Calculated properties

| compound | symmetry | case | theory | result |
|---|---|---|---|---|
| tetragonal Fe-Co-Pd compound FeCoPd<sub>6</sub> | P4/mmm, tetragonal | - | PBEsol | density of states within about 0.2 eV of the Fermi energy 1.329 states/eV per atom; spin polarization P close to the Fermi level -61.83 %; G<sub>VRH</sub> 75.13 GPa; E<sub>Hill</sub> 200.4 GPa; second-order elastic constant C<sub>11</sub> 261.0 GPa; second-order elastic constant C<sub>12</sub> 172.6 GPa |
| tetragonal Ti-Cu compound Ti<sub>2</sub>Cu<sub>3</sub> | I4/mmm, tetragonal | biaxial ε<sub>∥</sub> = -0.5%, (001) plane | r²SCAN | density of states within about 0.2 eV of the Fermi energy 0.537 states/eV per atom; spin polarization P close to the Fermi level -19.11 %; highest spin moment of any atom 0.523 μB |
| tetragonal Co-Pt-Ni compound Co<sub>2</sub>PtNi | P4/mmm, tetragonal | - | PBEsol | density of states within about 0.2 eV of the Fermi energy 1.048 states/eV per atom; Fermi-surface average of v<sub>F</sub> 3.285 10⁵ m/s; spin polarization P close to the Fermi level -62.65 %; highest spin moment of any atom 1.758 μB |
| orthorhombic Zr-Zn-Al compound Zr<sub>2</sub>Zn<sub>3</sub>Al<sub>3</sub> | Pmmm, orthorhombic | biaxial ε<sub>∥</sub> = -1.5%, (100) plane | LDA | density of states within about 0.2 eV of the Fermi energy 0.296 states/eV per atom |
| LaAuAl | P-6m2 | - | PBEsol | density of states within about 0.2 eV of the Fermi energy 0.954 states/eV per atom; Fermi-surface average of v<sub>F</sub> 3.310 10⁵ m/s |
| Y2Pt3Pd3 | Pmmm | +1% biaxial strain in the (001) plane | TPSS | density of states within about 0.2 eV of the Fermi energy 0.716 states/eV per atom |
| bcc Cu | - | - | HSE06 | density of states within about 0.2 eV of the Fermi energy 0.245 states/eV per atom; Fermi-surface average of v<sub>F</sub> 14.03 10⁵ m/s; E − E<sub>fcc</sub> 46.37 meV per atom |
| orthorhombic ordered TiSi<sub>0.5</sub>Ge<sub>0.5</sub> | Pmmm, orthorhombic | applied [001]–[100] shear of +4.5% | PBEsol | density of states within about 0.2 eV of the Fermi energy 0.604 states/eV per atom; Fermi-surface average of v<sub>F</sub> 3.621 10⁵ m/s; elastic strain energy 6.013 meV per atom; tangential stress 2.875 GPa |